First-principles data

With r²SCAN, we obtain for AgCd2AlSe4 (I-42m) a density of 5.25 g/cm³, an energy above competing phases of -1 meV/atom and a cohesive energy of 3.09 eV/atom.

With the RPA on formation and cohesion (on r²SCAN's orbitals), we obtain for ZrSbSe (#71) a cohesive energy by the RPA of 4.76 eV per atom.

With r²SCAN+rVV10, we obtain for the (100) surface of SnAsSe (C2/m) an ionization energy of 5.14 eV.

Calculations on D019 Co3Pt with PBEsol+DMFT at 600 K with a fixed double counting yield a magnetic ions' share of the states at the poorer edge of the gap by DMFT, taken as 0 if there is no gap or a wide band sets it of 0.00 % and a mean lasting moment of the Co atoms by DMFT of 0.95 μB.

Calculations on Li5PS (#123) with r²SCAN yield a shear modulus of 40 GPa and a Young's modulus of 91 GPa.

Calculations on Tb5GeSi2 (I4/mcm) with r²SCAN yield a formation energy of -0.78 eV/atom.

With HSE, we obtain for InVO4 (Cmcm) a theoretical least direct gap of 4.71 eV.

With r²SCAN+rVV10, we obtain for Ag2In2SeS3 (#5) a net magnetic moment of 0.00 μB/atom.

With r²SCAN, we obtain for ThAlSi2 (#164) a theoretical band gap of 0.00 eV.

With r²SCAN, we obtain for Rh2InSi (101) (#59) a work function of 4.59 eV.

Calculations on CsYTe3O8 (R-3) with HSE yield a theoretical least direct gap of 4.69 eV.

With r²SCAN+U, we obtain for Ni2V8O15 (C2/c) a net magnetic moment of 0.40 μB/atom.

With r²SCAN+U, we obtain for FeAsO3 (#62) a bulk modulus of 147 GPa.

Calculations on Rb2PbSe2 (#14) with r²SCAN+rVV10 yield a net magnetic moment of 0.00 μB/atom.

With HSE, we obtain for CaAs2O6 (#162) a theoretical least direct gap of 6.01 eV and a theoretical band gap with spin-orbit coupling of 5.71 eV.

Calculations on Ti2NbSi2 (P4/mbm) with r²SCAN yield a formation energy of -0.80 eV/atom.